DFT results

Within r2SCAN, antipolar ZrO$_2$ (orthorhombic, Pbca, No. 61) with cation-site occupancies of 6.25% Al and 6.25% Gd and a compensating O-site vacancy fraction of 3.12% (fully relaxed, single Zr$_{28}$Al$_2$Gd$_2$O$_{62}$ SQS) (remark: not checked against measurements; a more distorted form of the stress-free polar phase is lower) is found to have a ΔE vs. Pca2_1 of -16.0 meV per formula unit.

antipolar orthorhombic (Pbca) ZrO2 with Y on 3.12% of the cation sites and Ta on 3.12% of the cation sites (stress-free, one quasi-random Zr30YTaO64 cell) was studied in PBEsol (remark: not checked against measurements), where its ΔE vs. Pca2_1 equals -11.7 meV per formula unit.

Within r²SCAN+rVV10, non-polar orthorhombic (Pbcn) Hf0.5Zr0.5O2 with La on 6.25% of the cation sites and F on 3.12% of the anion sites (stress-free, one quasi-random Hf15Zr15La2O62F2 cell) (remark: not checked against measurements) is found to have a ΔE vs. Pca2_1 of 77.2 meV per formula unit.

tetragonal (P42/nmc) ZrO2 with Y on 12.5% of the cation sites and Ta on 12.5% of the cation sites (stress-free, one quasi-random Zr24Y4Ta4O64 cell) was studied in r²SCAN+rVV10 (remark: this method missed its lab check), where its ΔE vs. Pca2_1 equals -11.7 meV per formula unit.

antipolar orthorhombic (Pbca) HfO2 with Si on 12.5% of the cation sites, with the dopants filling adjacent cation planes in turn, normal to the polar phase's a axis (no external stress, supercell composition Hf$_{28}$Si$_4$O$_{64}$) was studied in HSE06 on r²SCAN+rVV10 geometries (remark: not checked against measurements), where its ΔE vs. Pca2_1 equals 53.6 meV per formula unit.

monoclinic (P21/c) ZrO2 with Bi on 12.5% of the cation sites and compensating vacancies on 3.12% of the O sites (stress-free, one quasi-random Zr28Bi4O62 cell) was studied in r2SCAN (remark: not checked against measurements; the monoclinic phase is strongly distorted), where its ΔE vs. Pca2_1 equals -20.5 meV per formula unit.

Within r²SCAN+rVV10, antipolar orthorhombic (Pbca) ZrO2 with Si on 3.12% of the cation sites and uncompensated vacancies on 1.56% of the O sites (stress-free, one quasi-random Zr31SiO63 cell) (remark: not checked against measurements) is found to have a ΔE vs. Pca2_1 of -0.4 meV per formula unit.

Within HSE06 on r²SCAN+rVV10 geometries, In/Nb-codoped HfO$_2$ in the antipolar Pbca phase, 3.12 cation% In and 3.12 cation% Nb (fully relaxed, single Hf$_{30}$InNbO$_{64}$ SQS) (remark: not checked against measurements) is found to have a ΔE vs. Pca2_1 of -12.8 meV per formula unit.

Within r²SCAN+rVV10, tetragonal P42/nmc ZrO$_2$ with Gd substituting 6.25% of the cation sites and F substituting 3.12% of the anion sites (fully relaxed, single Zr$_{30}$Gd$_2$O$_{62}$F$_2$ SQS) (remark: this method missed its lab check) is found to have a ΔE vs. Pca2_1 of 23.6 meV per formula unit.

Hf$_{0.5}$Zr$_{0.5}$O$_2$ in the tetragonal P42/nmc structure with In replacing 12.5% of the cations, charge-balanced by vacancies on 3.12% of the O sites (fully relaxed, single Hf$_{14}$Zr$_{14}$In$_4$O$_{62}$ SQS) was studied in r²SCAN+rVV10 (remark: this method missed its lab check), where its ΔE vs. Pca2_1 equals 9.2 meV per formula unit.

P42/nmc tetragonal HfO$_2$ containing 6.25% lutetium and 6.25% tantalum on the metal sites (fully relaxed, single Hf$_{28}$Lu$_2$Ta$_2$O$_{64}$ SQS) was studied in r2SCAN (remark: the same calculation in r2SCAN+rVV10 missed its lab check; the tetragonal cell is distorted, and is tetragonal only on average), where its ΔE vs. Pca2_1 equals 63.9 meV per formula unit.

monoclinic (P21/c) HfO2 with Y on 12.5% of the cation sites and compensating vacancies on 3.12% of the O sites, with the dopants filling adjacent cation planes in turn, normal to the polar phase's a axis (stress-free, Hf28Y4O62 cell) was studied in HSE06 on r²SCAN+rVV10 geometries (remark: not checked against measurements), where its ΔE vs. Pca2_1 equals -47.5 meV per formula unit.

Within r2SCAN, tetragonal (P42/nmc) Hf0.5Zr0.5O2 with Gd on 12.5% of the cation sites, Ge on 6.25% of the cation sites and compensating vacancies on 3.12% of the O sites (stress-free, one quasi-random Hf13Zr13Gd4Ge2O62 cell) (remark: the same calculation in r2SCAN+rVV10 missed its lab check) is found to have a ΔE vs. Pca2_1 of -34.4 meV per formula unit.

Within r2SCAN, Gd/Ta co-substituted Hf$_{0.5}$Zr$_{0.5}$O$_2$ (monoclinic, P21/c) with cation fractions of 12.5% and 12.5%, respectively (fully relaxed, single Hf$_{12}$Zr$_{12}$Gd$_4$Ta$_4$O$_{64}$ SQS) (remark: not checked against measurements) is found to have a ΔE vs. Pca2_1 of -31.4 meV per formula unit.

Within LDA, tin-doped tetragonal ZrO$_2$ (P42/nmc) with 3.12% of cation sites taken by Sn and 3.12% of O sites empty without charge compensation (fully relaxed, single Zr$_{31}$SnO$_{62}$ SQS) (remark: the same calculation in r2SCAN+rVV10 missed its lab check) is found to have a ΔE vs. Pca2_1 of -11.9 meV per formula unit.

Within r2SCAN, P42/nmc tetragonal HfO$_2$ containing 3.12% indium and 3.12% tantalum on the metal sites (fully relaxed, single Hf$_{30}$InTaO$_{64}$ SQS) (remark: the same calculation in r2SCAN+rVV10 missed its lab check; the tetragonal cell has distorted in this method) is found to have a ΔE vs. Pca2_1 of 74.9 meV per formula unit.

tetragonal (P42/nmc) HfO2 with Gd on 12.5% of the cation sites and Ta on 12.5% of the cation sites (stress-free, one quasi-random Hf24Gd4Ta4O64 cell) was studied in r2SCAN (remark: the same calculation in r2SCAN+rVV10 missed its lab check; the tetragonal cell has distorted in this method), where its ΔE vs. Pca2_1 equals 6.3 meV per formula unit.

Within PBEsol, monoclinic (P21/c) ZrO2 with C on 3.12% of the cation sites (stress-free, one quasi-random Zr31CO64 cell) (remark: not checked against measurements) is found to have a ΔE vs. Pca2_1 of -54.0 meV per formula unit.

non-polar orthorhombic (Pbcn) HfO2 with La on 12.5% of the cation sites and F on 6.25% of the anion sites (stress-free, one quasi-random Hf28La4O60F4 cell) was studied in PBEsol (remark: not checked against measurements), where its ΔE vs. Pca2_1 equals 37.7 meV per formula unit.

Within PBEsol, monoclinic Hf$_{0.5}$Zr$_{0.5}$O$_2$, space group P21/c, doped with lead (3.12% of cation sites) and containing 1.56% compensating oxygen vacancies (fully relaxed, single Zr$_{16}$Hf$_{15}$PbO$_{63}$ SQS) (remark: not checked against measurements) is found to have a ΔE vs. Pca2_1 of -40.6 meV per formula unit.

monoclinic HfO$_2$, space group P21/c, doped with indium (12.5% of cation sites) and containing 3.12% compensating oxygen vacancies (fully relaxed, single Hf$_{28}$In$_4$O$_{62}$ SQS) was studied in r²SCAN+rVV10 (remark: not checked against measurements), where its ΔE vs. Pca2_1 equals -38.1 meV per formula unit.

Within PBEsol, the tetragonal P42/nmc phase of Hf$_{0.5}$Zr$_{0.5}$O$_2$ with Gd (6.25% of cation sites) and Ce (3.12% of cation sites), charge-balanced by vacancies on 1.56% of the O sublattice (fully relaxed, single Zr$_{15}$Hf$_{14}$Gd$_2$CeO$_{63}$ SQS) (remark: the same calculation in r2SCAN+rVV10 missed its lab check) is found to have a ΔE vs. Pca2_1 of 10.6 meV per formula unit.

P21/c-phase ZrO$_2$ with 6.25% of cation sites Al, 6.25% of cation sites Ga and 3.12% of O sites vacant to compensate charge (fully relaxed, single Zr$_{28}$Al$_2$Ga$_2$O$_{62}$ SQS) was studied in r2SCAN (remark: not checked against measurements; the polar phase is strongly distorted), where its ΔE vs. Pca2_1 equals -41.4 meV per formula unit.

Within r²SCAN+rVV10, the tetragonal P42/nmc phase of HfO$_2$ with La (6.25% of cation sites) and Ce (3.12% of cation sites), charge-balanced by vacancies on 1.56% of the O sublattice (fully relaxed, single Hf$_{29}$La$_2$CeO$_{63}$ SQS) (remark: this method missed its lab check; the tetragonal cell is distorted, and is tetragonal only on average) is found to have a ΔE vs. Pca2_1 of 7.1 meV per formula unit.

Within r2SCAN, yttrium and fluorine co-doped monoclinic ZrO$_2$ (P21/c) with cation-site and anion-site dopant fractions of 3.12% and 1.56% respectively (fully relaxed, single Zr$_{31}$YO$_{63}$F SQS) (remark: not checked against measurements) is found to have a ΔE vs. Pca2_1 of -46.8 meV per formula unit.

Within LDA, the tetragonal P42/nmc phase of Hf$_{0.5}$Zr$_{0.5}$O$_2$ with La (6.25% of cation sites) and Si (3.12% of cation sites), charge-balanced by vacancies on 1.56% of the O sublattice (fully relaxed, single Zr$_{15}$Hf$_{14}$La$_2$SiO$_{63}$ SQS) (remark: the same calculation in r2SCAN+rVV10 missed its lab check) is found to have a ΔE vs. Pca2_1 of -37.6 meV per formula unit.

Within HSE06 on r²SCAN+rVV10 geometries, Cr-doped antipolar orthorhombic Pbca ZrO$_2$ with 6.25% Cr on the cation sites and 1.56% charge-compensating O vacancies on the O sites (fully relaxed, single Zr$_{30}$Cr$_2$O$_{63}$ SQS) (remark: not checked against measurements) is found to have a ΔE vs. Pca2_1 of 1.2 meV per formula unit.

P21/c-phase Hf$_{0.5}$Zr$_{0.5}$O$_2$ with 3.12% of cation sites Y, 3.12% of cation sites Gd and 1.56% of O sites vacant to compensate charge (fully relaxed, single Hf$_{15}$Zr$_{15}$YGdO$_{63}$ SQS) was studied in HSE06 on r²SCAN+rVV10 geometries (remark: not checked against measurements), where its ΔE vs. Pca2_1 equals -55.6 meV per formula unit.

Within PBEsol, tetragonal (P42/nmc) ZrO2 with Y on 12.5% of the cation sites, Ti on 6.25% of the cation sites and compensating vacancies on 3.12% of the O sites (stress-free, one quasi-random Zr26Y4Ti2O62 cell) (remark: the same calculation in r2SCAN+rVV10 missed its lab check; the polar phase is strongly distorted) is found to have a ΔE vs. Pca2_1 of -27.4 meV per formula unit.

tetragonal (P42/nmc) Hf0.5Zr0.5O2 with Bi on 18.8% of the cation sites and compensating vacancies on 4.69% of the O sites (stress-free, one quasi-random Hf13Zr13Bi6O61 cell) was studied in r²SCAN+rVV10 (remark: this method missed its lab check; the tetragonal cell is distorted, and is tetragonal only on average), where its ΔE vs. Pca2_1 equals -23.0 meV per formula unit.

Within PBEsol, monoclinic ZrO$_2$, space group P21/c, doped with cobalt (6.25% of cation sites) and containing 3.12% compensating oxygen vacancies (fully relaxed, single Zr$_{30}$Co$_2$O$_{62}$ SQS) (remark: not checked against measurements) is found to have a ΔE vs. Pca2_1 of -56.3 meV per formula unit.

Within PBEsol, yttrium and fluorine co-doped monoclinic Hf$_{0.5}$Zr$_{0.5}$O$_2$ (P21/c) with cation-site and anion-site dopant fractions of 6.25% and 3.12% respectively (fully relaxed, single Hf$_{15}$Zr$_{15}$Y$_2$O$_{62}$F$_2$ SQS) (remark: not checked against measurements) is found to have a ΔE vs. Pca2_1 of -48.2 meV per formula unit.